Simulation summary

1. LaNiAl (P-62m), (10-10)-oriented surface, NM calculation: DFT (r2SCAN) work function φ 2.4 eV
2. PrPt2 (Fd-3m), (100)-oriented surface: DFT (r2SCAN) work function φ 3.1 eV
3. Hf2Sb (I4/mmm), (114) surface: DFT (r2SCAN) work function φ 4.0 eV
4. Hf3Ge (P42/n), (211) surface: DFT (r2SCAN) work function φ 4.2 eV
5. tantalum monosulfide (R-3m), (0001)-oriented surface: r2SCAN+rVV10 work function φ 5.4 eV
6. V5Ge3 (P63/mcm), (10-12) surface: DFT (r2SCAN) work function φ 4.4 eV
7. Ru2TaSn (I4/mmm), (102)-oriented surface: DFT (r2SCAN) work function φ 4.2 eV
8. LaPd4B (Pnma), (013) surface: DFT (r2SCAN) work function φ 3.9 eV
9. Fe6Ge2P (P-62m), (10-10)-oriented surface: DFT (r2SCAN) work function φ 4.6 eV
10. ZrTaOs2 (Fm-3m), (111)-oriented surface: r2SCAN+rVV10 work function φ 3.2 eV
11. Ti2RuIr2GeSi (Cc), (010) surface: DFT (r2SCAN) work function φ 4.3 eV
12. PdAu6Cd (I4/mmm), (116)-oriented surface: DFT (r2SCAN) work function φ 4.9 eV
13. Ti2W (P-3m1), (20-21)-oriented surface: DFT (r2SCAN) work function φ 3.5 eV
14. MgCuGe (P4/nmm), (111)-oriented surface: DFT (r2SCAN) work function φ 4.4 eV
15. Rh2HfSn (I4/mmm), (112)-oriented surface: DFT (r2SCAN) work function φ 4.2 eV
16. BaIrAs2 (C2/m), (111)-oriented surface: DFT (r2SCAN) work function φ 3.7 eV